Computed values

1. CH3I/Rh(111) adsorption system: optB88-vdW//rev-vdW-DF2 (remark: the same calculation in rev-vdW-DF2 missed its lab check) adsorption energy (negative values indicate binding) -1.17 eV, formation energy w.r.t. CH4(g) + HI(g) + H2(g) -0.53 eV
2. Si-O bond breaking in silicon oxynitride (modeled by the cluster Si(NH2)(OH)2-OSiH3) by H2O with assistance from H3PO4 in aqueous solution, 3 extra explicit H2O, [etchant] = 1 M, associative pathway: ωB97M-V/C-PCM//B3LYP-D4 (remark: this method missed its lab check) ΔGRC relative to isolated reactants (T = 25 °C) 7.8 kJ/mol, ΔG_TS1 relative to the sum of the isolated reactants (Si–O bond making, T = 25 °C) 14.6 kJ/mol, Gibbs energy change from the separated reactants to the first intermediate (adduct) at 25 °C 14.5 kJ/mol, Gibbs free energy of the second intermediate (adduct) relative to the separated reactants at 25 °C -0.6 kJ/mol, ΔG(INT3, adduct) vs. separated reactants at 25 °C 21.4 kJ/mol, ΔG(TS4) vs. separated reactants (Si–O cleavage, 25 °C) 44.4 kJ/mol
3. aqueous-phase reaction H2O + B(NH2)2(NHB(OH)(NH2)) → B(NH2)3 + B(OH)2(NH2), 1 M undissociated species in pure water, implicit solvent only: r²SCAN-D4/SMD//B3LYP-D4 (remark: checked against only a few measurements) free-energy change ΔG from reactants to products at 25 °C -41.3 kJ/mol
4. the gas-phase reaction Al(iPr-amd)3 → Al(iPr-amd)2 + iPr-amd, iPr-amd: N,N'-diisopropylacetamidinato: a collision-limit estimate on PBE0-D3(BJ) (remark: not checked against measurements) upper limit of log10 k∞ (k∞ in s⁻¹) at 200 °C -26.7, upper limit of log10 k∞ (k∞ in s⁻¹) at 300 °C -18.1, upper limit of log10 k∞ (k∞ in s⁻¹) at 400 °C -12.0
5. gaseous Ag(CO), name: carbonylsilver: CCSD(T)//ωB97X-D3(BJ) (remark: not checked against measurements) ionization energy without geometry relaxation 7.03 eV, adiabatic ionisation energy 6.49 eV, vertical electron affinity EA_v 1.13 eV, adiabatic EA (anion relaxes to weakly associated fragments) 1.33 eV, VDE of the anionic complex of weakly interacting fragments 1.32 eV
6. CCC adsorbate on Si-terminated RhSi(011) with the MnP structure (lattice axes b < a < c): rev-vdW-DF2 (remark: this method missed its lab check) formation energy referenced to gas-phase CH4 and H2 6.48 eV
7. bare W(110), Mo(CO)6 adsorbed on a full inhibitor layer of N,N-dimethylaniline (bound by PhNMe2 → C8H10N* + ½ H2; 2.0 per nm²), less one molecule per cell,, 1.48 nm² cell: r²SCAN+rVV10 (remark: not checked against measurements; the adsorbed molecule has taken so much charge that it has all but reacted) adsorption energy for molecular (undissociated) adsorption, negative if favorable -5.28 eV
8. Si(100)-(2×1) with H-Si-Si-H surface dimers (one H per dimer atom), reaction Si-H* + HfCp(OMe)3 → Si-OMe* + HfH(C5H5)(OMe)2 (HfCp(OMe)3 = (cyclopentadienyl)trimethoxohafnium), A = 1.18 nm² per cell: HSE06-D3(BJ)//r²SCAN+rVV10 (remark: r2SCAN+rVV10 missed its lab check on barriers; the saddle covers only part of the step) activation energy Ea referenced to the adsorbed state 0.69 eV, apparent barrier (transition state vs. separated reactants) 0.00 eV
9. reaction ZrCl4(g) + Si2H6(g) → Zr(SiH3)Cl3(g) + SiH3Cl(g): PBE0-D3(BJ)//ωB97X-D3(BJ) (remark: not checked against measurements) 298 K reaction enthalpy 111.7 kJ/mol
10. the gas-phase dissociative ionization e⁻ + GaMe2(NH2) → GaMe(NH2) + CH3⁺ + 2 e⁻: B2GP-PLYP-D3(BJ)//ωB97X-D3(BJ) (remark: not checked against measurements) Eth (thermochemical, 0 K) 13.01 eV
11. atomic Cu adsorbed on Al-terminated θ-CuAl2(001) precovered with 10.9 Al per nm², in-plane cell area 1.46 nm²: rev-vdW-DF2 (remark: this method missed its lab check on clean surfaces) formation energy relative to Cu(s) -0.41 eV
12. the aqueous cleavage of the Si-Ge bond of Si(GeH3)F2-GeH3 (a cluster model of SiGe) by HF2⁻, 3 further explicit waters, etchant at 1 mol/L, associative path: ωB97M-V/SMD//B3LYP-D4 (remark: this method missed its lab check) ΔGRC relative to isolated reactants (T = 25 °C) 20.1 kJ/mol, Gibbs energy change from the separated reactants to the first intermediate (adduct) at 25 °C 1.5 kJ/mol, Gibbs free energy of TS2 (Si–F bond formation with H transfer) relative to the separated reactants at 25 °C 30.1 kJ/mol, Gibbs free energy of the second intermediate (adduct) relative to the separated reactants at 25 °C 10.6 kJ/mol, G_rel of the 3rd TS (Si-Ge bond-breaking step, T = 25 °C, zero at isolated reactants) 32.7 kJ/mol, Gibbs energy at 25 °C of the third reaction intermediate (bond broken, new group bonded to the center) minus that of the separated reactants -0.5 kJ/mol
13. gas-phase EI fragmentation pathway MoO2Cl2(OH2) + e⁻ → MoOCl2(OH2) + O⁺ + 2e⁻: ωB97M-V//ωB97X-D3(BJ) (remark: not checked against measurements) Eth (thermochemical, 0 K) 19.09 eV
14. single adatom of Mo on Ta(110) with one quarter of its top-layer sites taken by W: r²SCAN+rVV10 (remark: this method missed its lab check on metal adatoms; the added element's arrangement is assumed) adatom adsorption energy E_ads (gas-phase atom as zero, negative if bound) -5.195 eV
15. isolated neutral Fe–Tc diatomic system, lowest electronic state found, unrestricted calculation: scalar-relativistic MP2 (remark: less sure, as one determinant describes the pair poorly; unlike r2SCAN's) N↑ − N↓ at 1.5 Å separation 3, N↑ − N↓ at 1.8 Å separation 1
16. a single Si adatom on bare θ-TaN(0001), ending in Ta: RPBE (remark: not checked against measurements) adatom adsorption energy E_ads (gas-phase atom as zero, negative if bound) -5.022 eV
17. wurtzite AlN with Zr on 18.8% of the cation sites and compensating vacancies on 6.25% of the cation sites, stress-free, one quasi-random Al36Zr9N48 cell, uniform polarization reversal through the layered hexagonal structure: r²SCAN+rVV10 (remark: not checked against measurements) ferroelectric switching barrier 111.8 meV per formula unit, energy offset of the reversed-polarization state from the starting state, without dopant migration 6.4 meV per formula unit, Ps = ΔP/2 along the c axis 109.4 μC/cm2
18. CH3CC(ads) → CH2CC(ads) + H(ads) on the Cu(111) surface: optB88-vdW//rev-vdW-DF2 (remark: not checked against measurements) energy change of the surface reaction, each species adsorbed on its own 0.76 eV
19. C at an interstitial site near the interface between (1-100)-oriented 4H-SiC and its SiO2 overlayer, 3.9 Å into the 4H-SiC from interface 1, bonded to 1 C + 2 Si at charge +2, bonded to 1 C + 3 Si at charge -2: DFT-r2SCAN (remark: one site in one model; the same calculation in HSE06 missed its lab check) spacing of the (q/q−1) and (q+1/q) charge transition levels, U_eff = ε(q/q−1) − ε(q+1/q), at q = +1 0.68 eV, spacing of the (q/q−1) and (q+1/q) charge transition levels, U_eff = ε(q/q−1) − ε(q+1/q), at q = 0 0.85 eV, spacing of the (q/q−1) and (q+1/q) charge transition levels, U_eff = ε(q/q−1) − ε(q+1/q), at q = -1 0.48 eV
20. gaseous NbMe3⁺, doublet, cation of: trimethylniobium: ωB97X-D3(BJ) Nb–C distance (center to ligand) 2.058 Å, ∠C–Nb–C 112 deg
21. amorphous Ga-Zn oxide (Ga:Zn = 5:1), O atom (bonded to 3 Ga; 3.25 Å from the defect) at interstitial H (charge +1; as a hydroxyl; nearest metals Ga at 2.4 Å, Ga at 2.6 Å, Ga at 2.6 Å, Ga at 2.8 Å and Ga at 3.4 Å): DFT-r2SCAN (remark: not checked against measurements; a learned potential made the glass; includes a lasting rearrangement of the glass; without the cell's charged background, about 0.2 eV higher per unit of positive charge; with the core hole its sign may differ) ΔEB(O 1s, initial state) with respect to the pristine-film O average 0.01 eV, O 1s binding energy shift without final-state effects, relative to the same atom in the absence of the defect 0.10 eV
22. reaction of SiHF(SiH3)2 with H2O2 in water to give SiHF(SiH3)(OSiH3) and H2O, 1 M undissociated species in pure water, implicit solvent only: PBE0-D3(BJ)/SMD//B3LYP-D4 (remark: checked against only a few measurements) free-energy change ΔG from reactants to products at 25 °C -500.8 kJ/mol
23. glassy In2O3, O atom (neighbours In at 2.08 Å (which has 5 O), In at 2.15 Å (5 O), In at 2.22 Å (5 O)), non-defective cell, melt-quench realization 3, spectrum broadened by 1 eV, photon energies calibrated using the experimental ZnO peak: LAK with a full core hole on r²SCAN geometries (remark: not checked against measurements; a learned potential made the glass) O K-edge absorption intensity at the top of peak 1 of 3 (as a cross section) 1.04 Mb, O K-edge absorption cross section at the 2nd of 3 peaks 0.66 Mb, O K-edge NEXAFS cross section at the 3rd of 3 maxima 0.42 Mb
24. the reaction CHNH* → HCN* + H* on Si-terminated NbSi2(10-12): harmonic transition-state theory on rev-vdW-DF2 (remark: this method missed its lab check on barriers; the surface itself rearranges) log10 k_fwd (s⁻¹) at 200 °C 5.0, log10 k_fwd (s⁻¹) at 300 °C 6.4, log10 k_fwd (s⁻¹) at 400 °C 7.5, base-10 logarithm of the per-site reverse rate constant in s⁻¹ at 300 °C and unit coverages 2.8